When an O atom (bonded to 1 Ga at 1.81 Å, 1 Zn at 1.87 Å and 1 In at 2.15 Å; 4.9 Å from the defect's centre; 1.8 Å into the amorphous In3GaZn2O8 from the interface) at an O vacancy (charge 0; 0.1 Å into the amorphous In3GaZn2O8 from the interface) in a stack of bilayer of a-Al2O3 on top of a-In3GaZn2O8 is calculated with HSE06 ΔSCF (remark: atoms' shifts narrowly missed their lab check; one small model of the interface; not converged with the cell's size), the O 1s binding energy shift relative to the average inside the defect-free amorphous In3GaZn2O8 is -0.80 eV. When an O atom (bonded to C, and to Si of the surface) of intact adsorbed hexafluoroacetylacetone (enol) on bare Si0.5Ge0.5(100), with buckled dimers (p(2×2)) (coverage 0.82 per nm²) is calculated with r2SCAN ΔSCF on r2SCAN+rVV10 geometries (remark: not checked against measurements; one random arrangement of the alloy), the core-level O 1s binding-energy shift (relative to O bonded to C in gaseous Hhfac) is -1.55 eV, the initial-state part of the O 1s shift (relative to O bonded to C in gaseous Hhfac) is 0.18 eV and the final-state (screening) part of the O 1s shift (relative to O bonded to C in gaseous Hhfac) is -1.73 eV. We ran PBEsol ΔSCF on HSE06 geometries on an O atom (bonded to 2 Si at 1.63 to 1.64 Å with an angle of 120°; 1.3 Å into the amorphous SiO2 from the interface) in a stack of bilayer of a-Y2O3 on top of a-SiO2 (remark: atoms' shifts narrowly missed their lab check; one small model of the interface; includes this model's interface dipole) and found that its core-level shift (CLS) of O 1s from its mean binding energy at interior sites of the amorphous Y2O3 is 2.98 eV, its initial-state shift ΔE_B of the O 1s level relative to its mean in the interior of the amorphous Y2O3 is 1.54 eV and its total minus initial-state O 1s core-level shift (both relative to the mean line inside the amorphous Y2O3) is 1.44 eV. When an O atom (bonded to H and O) of intact adsorbed H2O2 on bare, unpassivated (001) surface of the C54 polymorph of TiSi2 (at a coverage of 0.64/nm²) is calculated with PBEsol ΔSCF on r2SCAN+rVV10 geometries (remark: not checked against measurements; the thin slab distorts; the surface is metastable, as it has a lower form; at best metastable, as a reacted form is lower), the O 1s XPS chemical shift with respect to O bonded to H and O in H2O2 gas, with the work function of the surface before adsorption added is -5.77 eV. When an O atom (of a hydroxyl; neighbours Zn at 2.12 Å (which has 3 O), In at 2.18 Å (5 O), In at 2.32 Å (5 O); H at 0.967 Å; 0.97 Å from the defect) at interstitial H (charge -1; as a hydroxyl; nearest metals In at 2.5 Å, Zn at 2.6 Å, In at 2.8 Å, Zn at 2.8 Å and Zn at 2.8 Å) in low-density amorphous InGaZnO4 (4.75 g/cm³) is calculated with r2SCAN ΔSCF (remark: a learned potential made the glass; metals trap two of the electrons, and in HSE06 such forms are almost never as stable as charge +1; includes a lasting rearrangement of the glass; without the cell's charged background, about 0.2 eV higher per unit of positive charge), the O 1s core-level shift (CLS) from the mean O binding energy in the pristine film is 1.45 eV. We ran HSE06 ΔSCF on r2SCAN geometries on an O atom (neighbours Ga at 1.80 Å (which has 4 O), In at 2.15 Å (5 O), In at 2.19 Å (5 O); 2.53 Å from the defect) at an O vacancy holding one H (charge +1; as H on metal; the missing O was bonded to 1 In, 2 Ga and 1 Zn; nearest metals Ga at 1.8 Å, Zn at 2.0 Å, Ga at 2.3 Å, In at 2.6 Å and In at 3.3 Å) in a-InGaZnO (In:Ga:Zn = 2:1:3) (remark: not checked against measurements; a learned potential made the glass; without the cell's charged background, about 0.2 eV higher per unit of positive charge) and found that its O 1s core-level shift (CLS) from the mean O binding energy in the pristine film is -0.21 eV. When an O atom (neighbours In at 2.13 Å (which has 5 O), In at 2.20 Å (6 O), In at 2.22 Å (5 O), In at 2.52 Å (6 O); 2.34 Å from the defect) at an O vacancy (charge +2; the missing O was bonded to 3 In and 1 Zn; nearest metals In at 2.1 Å, Zn at 2.1 Å, In at 2.3 Å, In at 2.7 Å and In at 3.3 Å) in a-InGaZnO (In:Ga:Zn = 2:1:2) is calculated with r2SCAN ΔSCF (remark: not checked against measurements; a learned potential made the glass; without the cell's charged background, about 0.2 eV higher per unit of positive charge), the O 1s core-level shift (CLS) from the mean O binding energy in the pristine film is -0.50 eV. When an O atom (bonded to H and C, and to Mg of the surface; donating an H bond to O) of intact adsorbed MeOH on bare MgO(100) surface (at a coverage of 0.71/nm²) is calculated with r2SCAN ΔSCF on r2SCAN+rVV10 geometries (remark: not checked against measurements), the ΔBE(O 1s) vs. O bonded to H and C in MeOH(g) is -1.63 eV, the initial-state part of the O 1s shift (relative to O bonded to H and C in gaseous MeOH) is 0.04 eV and the final-state (screening) part of the O 1s shift (relative to O bonded to H and C in gaseous MeOH) is -1.67 eV. When an O atom (neighbours Zn at 1.96 Å (which has 4 O), Zn at 2.23 Å (5 O), In at 2.24 Å (4 O), In at 2.28 Å (6 O); 2.89 Å from the defect) at an O vacancy holding one H (charge +1; as H on metal; the missing O was bonded to 2 In and 1 Ga; nearest metals In at 2.1 Å, In at 2.4 Å, Zn at 2.6 Å, Ga at 2.7 Å and Zn at 3.1 Å) in amorphous In-Ga-Zn oxide (In:Ga:Zn = 2:1:1) is calculated with LAK ΔSCF on r2SCAN geometries (remark: not checked against measurements; a learned potential made the glass; without the cell's charged background, about 0.2 eV higher per unit of positive charge), the O 1s core-level shift (CLS) from the mean O binding energy in the pristine film is 0.18 eV. When an O atom (bonded to 3 Al at 1.75 to 2.10 Å; 6.9 Å into the amorphous Al2O3 from the interface) in a stack of Al2O3 on Si(001) is calculated with HSE06 ΔSCF (remark: atoms' shifts narrowly missed their lab check; one small model of the interface), the core-level shift (CLS) of O 1s from its mean binding energy at interior sites of the amorphous Al2O3 is -0.62 eV. When an O atom (in OH; bonded to H, and to Si of the surface; donating an H bond to O) of reacted H2O2 (split into 2 × OH (on Si)) on bare (010) surface of NiSi (space group Pnma, b < a and b < c) (at a coverage of 0.89/nm²) is calculated with PBEsol ΔSCF on r2SCAN+rVV10 geometries (remark: not checked against measurements; the thin slab distorts; the surface is metastable, as it has a lower form; other products may be lower), the O 1s XPS chemical shift with respect to O bonded to H and O in H2O2 gas, with the work function of the surface before adsorption added is -5.03 eV. We ran r2SCAN ΔSCF on r2SCAN+rVV10 geometries on an O atom (in C3H6O2; bonded to H and C) of reacted EtCOOH (inserted into a surface Si-Si bond) on Si(100)-(2×1), with one Cl on each dimer atom (coverage 0.85 per nm²) (remark: not checked against measurements; other products may be lower) and found that its core-level O 1s binding-energy shift (relative to O bonded to H and C in gaseous EtCOOH) is -1.72 eV, its initial-state part of the O 1s shift (relative to O bonded to H and C in gaseous EtCOOH) is 0.58 eV and its final-state (screening) part of the O 1s shift (relative to O bonded to H and C in gaseous EtCOOH) is -2.30 eV. When an O atom (neighbours Ga at 1.87 Å (which has 4 O), Zn at 1.97 Å (4 O), Zn at 1.97 Å (4 O), Zn at 2.25 Å (5 O)) in amorphous In-Ga-Zn oxide (In:Ga:Zn = 1:3:6) (defect-free, quenched sample 2) is calculated with r2SCAN ΔSCF (remark: not checked against measurements; a learned potential made the glass), the O 1s core-level shift (CLS) from the mean O binding energy in the pristine film is -0.22 eV. When the boron interstitial in α-quartz SiO2 in P3_221 (charge +1, atom: O with 1 B at 1.31 Å and 1 Si at 1.63 Å, part of the defect) is calculated with HSE06 ΔSCF on r2SCAN geometries (remark: such values missed their lab check), the ΔBE(O 1s) vs. defect-free bulk is 1.53 eV. We ran r2SCAN ΔSCF on HSE06 geometries on an O atom (bonded to 2 Si at 1.59 to 1.60 Å with an angle of 164°; 6.0 Å into the amorphous SiO2 from the interface) in a stack of SiO2 on Si(111) (remark: atoms' shifts narrowly missed their lab check; one small model of the interface) and found that its core-level shift (CLS) of O 1s from its mean binding energy at interior sites of the amorphous SiO2 is 0.03 eV. When an O atom (bonded to C and Si) of intact adsorbed Si(OEt)4 on adsorbate-free Ru (0001) facet (at a coverage of 0.99/nm²) is calculated with RPBE ΔSCF on r2SCAN+rVV10 geometries (remark: not checked against measurements; the hole is probably overscreened in this small cell; a charge-transfer final state, so the main line may lie higher), the core-level O 1s binding-energy shift (relative to O bonded to C and Si in gaseous Si(OEt)4, after adding the adsorbate-free surface's work function) is 1.03 eV.